r2SCAN run on Ba2Pt3ZnSn4 [P-4m2, tetragonal] finished: N(EF) = 0.45 per eV per atom
r2SCAN run on Mg3Ni2Sn [Fd-3m, cubic] finished: magnitude of the Ni quadrupole coupling constant = 8.25 MHz, frequency of the uppermost Ni NQR line = 4.13 MHz, Vzz(Sn) = -14.3 ×10²¹ V/m², ηQ(Sn) = 0.00
r2SCAN shifted to the HSE06 gap run on CsCl-type strontium sulfide finished: refractive index in the long-wavelength limit = 2.27, clamped-ion dielectric permittivity ε(∞) = 5.16, refractive index at 589 nm = 2.39, V-number = 13, E_onset (direct absorption, α = 1/μm) = 3.09 eV, calculated absorption onset relative to the band gap = 0.36 eV; vs observed: SrS (Fm-3m): refractive index 2.11 (at 590 nm); SrS (rock-salt, Fm-3m): electronic permittivity 4.4
HSE06 run on Li5Fe5Si7O24 [P1, triclinic] finished: calculated Eg^dir = 4.18 eV
r2SCAN shifted to the HSE06 gap run on Li8Be5(BO3)6 [P-1, triclinic] finished: index of refraction at 38° to the b-axis for a wavelength of 589 nm = 1.56, n(589 nm) at 21° from the a axis = 1.62, RI at 589 nm (54° from the c axis) = 1.62
r2SCAN+U run on MnCrO3 [P-1] finished: magnitude of the Cr quadrupole coupling constant = 3.54 MHz, frequency of the uppermost Cr NQR line = 1.96 MHz
r2SCAN run on ZnTi5N6 [C2/m] finished: enthalpy of formation = -1.61 eV atom⁻¹
r2SCAN+rVV10 run on RbPdNp2Se4 [Cmcm, orthorhombic] finished: Pd–Se nearest-neighbor distance = 2.51 Å, Np–Se nearest-neighbor distance = 2.84 Å, Rb–Se nearest-neighbor distance = 3.28 Å
r2SCAN run on Fe2CoPt2 [C2/m] finished: occupation n_3d per Fe atom = 6.5, band center ε_3d − EF of occupied Fe states = -3.33 eV, occupation n_3d per Co atom = 7.7, band center ε_3d − EF of occupied Co states = -2.40 eV, occupation n_5d per Pt atom = 9.0, band center ε_5d − EF of occupied Pt states = -3.82 eV
r2SCAN run on LiScNpS4 [Imma, orthorhombic] finished: calculated Eg = 1.20 eV
r2SCAN+U run on SrMnB2O5 [Pbca] finished: Vzz(Sr) = -6.60 ×10²¹ V/m², ηQ(Sr) = 0.92, magnitude of the Sr quadrupole coupling constant = 48.7 MHz, frequency of the uppermost Sr NQR line = 7.53 MHz, Vzz(Mn) = 1.96 ×10²¹ V/m², ηQ(Mn) = 0.59
r2SCAN run on PtAu2Zn8 [C2/m, monoclinic] finished: bare Drude plasma energy = 7.25 eV, minimum unscreened plasma energy over polarizations = 6.40 eV, lowest plasmon frequency = 12.74 eV, plasmonic FOM (−Re ε/Im ε) at 633 nm = 1.2, αs (opaque sample) = 24 %, luminous transmittance T_lum for a 10 nm thin film = 31 %